Calculated properties

Compound; System; Method; Remark; Arrhenius Ea of the reaction from the adsorbed state at 250 °C [eV]; log10 of the rate constant from the adsorbed state in s⁻¹ at 250 °C; log10(k_−1/s⁻¹) for the reverse step at 250 °C; log10 of the reactive sticking probability at 250 °C
methylated amorphous SiO2 as a model for SiOCH, with 2.8 Si–CH3 nm⁻² and 1.4 OH nm⁻²; "reaction O-H* + Ru(dmpd)2 → O-Ru(dmpd)* + Hdmpd (Ru(dmpd)2 = bis(2,4-dimethylpentadienyl)ruthenium) at a full inhibitor layer of acetic acid (bound by AcOH + OH* → C2H3O2* + H2O; 0.7 per nm²), 1.45 nm² surface unit cell, gas-phase pressure of 10 Pa"; transition-state theory on ωB97M-V//r2SCAN+rVV10; "not checked against measurements; a higher saddle may lie on the way; from a constrained structure, not a true saddle; one patch of a glass that a learned potential made; the slab may have a lower form; the true top may be higher; with estimated vibrations"; 2.60; -10.7; 11.5; -23.8